Computed values

[CHGNet 0.3.0 (machine-learned potential)] WMoSn in I4/mmm, -1% biaxial strain in the (001) plane (remark: doubtful: it relaxed to a cell whose proportions differ from the given one's by over 8%): minimum optical phonon frequency ω_min at the Γ point (imaginary modes negative) = 36.69 1/cm
[GGA-PBEsol] WV3 in Fm-3m, no. 225: minimum optical phonon frequency ω_min at the Γ point (imaginary modes negative) = 206.8 1/cm, electron-phonon coupling constant λ = 0.743, average distance an electron travels between collisions at 300 K = 3.857 nm
[rVV10] 1T-SnSe2 in P-3m1, at 1 GPa: minimum optical phonon frequency ω_min at the Γ point (imaginary modes negative) = 123.9 1/cm
[GGA-PBEsol] LaRbSe2 in P-3m1, no. 164: minimum optical phonon frequency ω_min at the Γ point (imaginary modes negative) = 50.10 1/cm, average electronic part of the relative permittivity = 5.296, average κ_L at 300 K = 1.920 W m⁻¹ K⁻¹, phonon thermal conductivity perpendicular to the c-axis at 300 K = 2.315 W m⁻¹ K⁻¹, lattice thermal conductivity parallel to c (300 K) = 1.132 W m⁻¹ K⁻¹, mean phonon thermal conductivity κ_ph at 300 K, excluding phonon-isotope scattering = 1.933 W m⁻¹ K⁻¹
[GGA-PBEsol] AuPt5 in P4/mmm, no. 123, biaxially strained by +1.2% in the (001) plane: minimum optical phonon frequency ω_min at the Γ point (imaginary modes negative) = 49.81 1/cm
[r²SCAN] ZrAl3-type InPd3 in I4/mmm, no. 139, under uniaxial strain of +1% in the [001] direction: minimum optical phonon frequency ω_min at the Γ point (imaginary modes negative) = 98.01 1/cm
[PET-MAD-S 1.6 (machine-learned potential)] ScNaS2 in R3m, no. 160: minimum optical phonon frequency ω_min at the Γ point (imaginary modes negative) = 126.6 1/cm, average κ_L at 300 K = 5.556 W m⁻¹ K⁻¹, phonon thermal conductivity perpendicular to the c-axis at 300 K = 7.071 W m⁻¹ K⁻¹, lattice thermal conductivity parallel to c (300 K) = 2.524 W m⁻¹ K⁻¹, mean phonon thermal conductivity κ_ph at 300 K, excluding phonon-isotope scattering = 5.577 W m⁻¹ K⁻¹
[r²SCAN] Cd4SnS5 in I4/mmm: minimum optical phonon frequency ω_min at the Γ point (imaginary modes negative) = 41.58 1/cm
[r²SCAN] PtV in P4/mmm, no. 123, under uniaxial strain of +1% in the [001] direction: minimum optical phonon frequency ω_min at the Γ point (imaginary modes negative) = 167.6 1/cm
[r²SCAN+D3(BJ)] Ga4Se3S in Cm, no. 8: minimum optical phonon frequency ω_min at the Γ point (imaginary modes negative) = 62.19 1/cm
[r²SCAN] MgZn4Se5 in R3m: minimum optical phonon frequency ω_min at the Γ point (imaginary modes negative) = 34.69 1/cm
[rVV10] In3AsS2Se4 in Cm, no. 8, using the Sb3AsS2Se4 cell parameters: minimum optical phonon frequency ω_min at the Γ point (imaginary modes negative) = -89.85 1/cm
[LDA] germanium diphosphide in Pa-3, no. 205, at a pressure of 16 GPa: minimum optical phonon frequency ω_min at the Γ point (imaginary modes negative) = 94.40 1/cm
[r²SCAN] Sn4PtIr in P4/mmm, no. 123: minimum optical phonon frequency ω_min at the Γ point (imaginary modes negative) = 86.20 1/cm
[GGA-PBEsol] CuPtMo5Nb in Pmm2, no. 25: minimum optical phonon frequency ω_min at the Γ point (imaginary modes negative) = 79.20 1/cm
[r²SCAN+D3(BJ)] Bi4P2S3 in P-3m1, no. 164: minimum optical phonon frequency ω_min at the Γ point (imaginary modes negative) = 20.00 1/cm